DFT results

| crystal | symmetry | case | theory | result |
|---|---|---|---|---|
| MoSTe | #187 | - | r²SCAN+rVV10 | a-axis lattice constant 3.343 Å; c 13.33 Å |
| MnCo3PtNi3 | Pmm2 | Cu substituting for Co (next to 4 Co, 2 Mn, 4 Ni and 2 Pt), 1 in 12 | PBEsol | a-axis lattice constant 3.518 Å; b-axis length 3.569 Å; c 7.185 Å; mean dopant–neighbour distance over the 12 closest atoms 2.534 Å; atomic volume change ΔΩ/Ω_0 0.293 % |
| K3AlO3 | C2/m | Ge substituting for Al, 1 in 4 | HSE06 | a-axis lattice constant 7.045 Å; b-axis length 11.10 Å; c 6.465 Å; mean dopant–neighbour distance over the 4 closest atoms 1.880 Å; atomic volume change ΔΩ/Ω_0 1.214 % |
| orthorhombic copper germanium selenide | - | P_Se (next to 3 Cu and 1 Ge), 1 out of 15 | r2SCAN | a-axis lattice constant 3.931 Å; b-axis length 11.71 Å; c 5.559 Å; mean dopant–neighbour distance over the 4 closest atoms 2.228 Å; atomic volume change ΔΩ/Ω_0 -1.135 % |